| compound | case | theory | remark | result |
|---|---|---|---|---|
| CH₂C(CH₂)CH₂O* → TMM* + O* on the Ru(0001) surface | tmm: trimethylenemethane | harmonic transition-state theory on r2SCAN+rVV10//rev-vdW-DF2 | the same calculation in rev-vdW-DF2 missed its lab check on barriers | log10 of the forward rate constant in s⁻¹ (200 °C) 5.4; log10 of the forward rate constant in s⁻¹ (300 °C) 6.8; log10 of the forward rate constant in s⁻¹ (400 °C) 7.8; log10 of the backward rate constant in s⁻¹ (300 °C, per site at unit coverages) -4.3 |
| dissociation of adsorbed CH₂NH into adsorbed CHNH and H on Mo(111) | - | harmonic transition-state theory on r2SCAN+rVV10//rev-vdW-DF2 | the same calculation in rev-vdW-DF2 missed its lab check on barriers | log10 of the forward rate constant in s⁻¹ (200 °C) 8.4; log10 of the forward rate constant in s⁻¹ (300 °C) 9.3; log10 of the forward rate constant in s⁻¹ (400 °C) 9.8; log10 of the backward rate constant in s⁻¹ (300 °C, per site at unit coverages) 6.2; log10 of the reaction probability per collision from the gas (300 °C) 0.0 |
| the reaction N2H4* → NH2NH* + H* on Rh(111) precovered with 4.0 Cl per nm² | 1.01 nm² cell | harmonic transition-state theory on optB88-vdW//rev-vdW-DF2 | the same calculation in rev-vdW-DF2 missed its lab check on clean surfaces' barriers | log10 of the forward rate constant in s⁻¹ (200 °C) 3.6; log10 of the forward rate constant in s⁻¹ (300 °C) 5.3; log10 of the forward rate constant in s⁻¹ (400 °C) 6.5; log10 of the backward rate constant in s⁻¹ (300 °C, per site at unit coverages) 5.2 |
| reaction Mo(Cp)* → Mo* + (Cp)* on Si-terminated tetragonal MoSi2(112) | - | harmonic transition-state theory on RPBE//rev-vdW-DF2 | a much lower path may exist | log10 of the forward rate constant in s⁻¹ (200 °C) -18.1; log10 of the forward rate constant in s⁻¹ (300 °C) -12.6; log10 of the forward rate constant in s⁻¹ (400 °C) -8.8 |
| conversion of surface-bound cyclo[C(CH₂)CHCHCHCH] to cyclo[C(CH)CHCHCHCH] by O adatoms, with OH* as co-product, on Ir(111) | - | harmonic transition-state theory on RPBE//rev-vdW-DF2 | - | log10 of the forward rate constant in s⁻¹ (200 °C, per site at unit coverages) -2.4; log10 of the forward rate constant in s⁻¹ (300 °C, per site at unit coverages) 0.3; log10 of the forward rate constant in s⁻¹ (400 °C, per site at unit coverages) 2.2; log10 of the backward rate constant in s⁻¹ (300 °C, per site at unit coverages) 7.7 |